Computed values

According to Meep, on r²SCAN, TaVP4 [Cm] (gap: HSE06) has a mask's difference in best focus between two pitches of 7.3 nm and a contrast of the mask's dense lines of 92.9 %.
At the Meep, on r²SCAN level, YPtCu [Pnma] (gap: HSE06) shows a mask's difference in best focus between two pitches of 11.5 nm and a contrast of the mask's dense lines of 93.8 %.
According to Meep, on r²SCAN, Nb5SiBi2 [I4/mcm] (gap: HSE06) has a mask's difference in best focus between two pitches of 6.6 nm and a contrast of the mask's dense lines of 93.8 %.
According to Meep, on r²SCAN+rVV10 with the gap of HSE06, Li4CuAgSb2 [#115] (gap: HSE06) has a mask's difference in best focus between two pitches of 14.1 nm and a contrast of the mask's dense lines of 92.3 %.
According to an index that was given by hand, L21 Co2TaGa (gap: HSE06) (remark: with an index that was given by hand) has a mask's difference in best focus between two pitches of 5.7 nm, a thickness for an optical density of 3 at 193 nm of 45 nm, a contrast of the mask's dense lines of 94.3 %, a film's refractive index n at 193 nm of 2.00 and a film's extinction coefficient k at 193 nm of 2.34.
According to Meep, on r²SCAN, NbNi2Zn [#225] (gap: HSE06) has a mask's difference in best focus between two pitches of 8.8 nm and a contrast of the mask's dense lines of 94.8 %.
At the Meep, on r²SCAN level, Hf5Ge3C [#193] (gap: HSE06) shows a mask's difference in best focus between two pitches of 6.4 nm and a contrast of the mask's dense lines of 93.7 %.
At the Meep, on r²SCAN level, BaReOs3Si4 [#8] (gap: HSE06) shows a mask's difference in best focus between two pitches of 5.8 nm and a contrast of the mask's dense lines of 96.6 %.
According to an index that was given by hand, Nb5GeSb2 [#140] (gap: HSE06) (remark: with an index that was given by hand) has a mask's difference in best focus between two pitches of 4.9 nm, a thickness for an optical density of 3 at 193 nm of 43 nm, a contrast of the mask's dense lines of 95.4 %, a film's refractive index n at 193 nm of 2.35 and a film's extinction coefficient k at 193 nm of 2.42.
At the an index that was given by hand level, Al4GeTe [#129] (gap: HSE06) (remark: with an index that was given by hand) shows a mask's difference in best focus between two pitches of 10.7 nm, a thickness for an optical density of 3 at 193 nm of 48 nm, a contrast of the mask's dense lines of 92.4 %, a film's refractive index n at 193 nm of 1.30 and a film's extinction coefficient k at 193 nm of 2.28.
According to Meep, on PBEsol, Ir2GaGe [#31] (gap: HSE06) has a mask's difference in best focus between two pitches of 5.7 nm and a contrast of the mask's dense lines of 96.1 %.
At the Meep, on PBEsol level, Hg3In6P5S4 [#119] (gap: HSE06) shows a mask's difference in best focus between two pitches of 9.0 nm and a contrast of the mask's dense lines of 94.0 %.
According to Meep, on r²SCAN, Co3PtGa5 [#160] (gap: HSE06) has a mask's difference in best focus between two pitches of 5.7 nm and a contrast of the mask's dense lines of 94.9 %.
According to an index that was given by hand, TiTaB2 [#38] (gap: HSE06) (remark: with an index that was given by hand) has a mask's difference in best focus between two pitches of 5.4 nm, a thickness for an optical density of 3 at 193 nm of 48 nm, a contrast of the mask's dense lines of 97.4 %, a film's refractive index n at 193 nm of 2.50 and a film's extinction coefficient k at 193 nm of 2.13.
At the an index that was given by hand level, TiZn2Sn [#123] (gap: HSE06) (remark: with an index that was given by hand) shows a mask's difference in best focus between two pitches of 6.6 nm, a thickness for an optical density of 3 at 193 nm of 48 nm, a contrast of the mask's dense lines of 94.3 %, a film's refractive index n at 193 nm of 1.80 and a film's extinction coefficient k at 193 nm of 2.20.
At the Meep, on PBEsol level, HfTiPt4Zn2 [P4/mmm] (gap: HSE06) shows a mask's difference in best focus between two pitches of 7.6 nm and a contrast of the mask's dense lines of 94.4 %.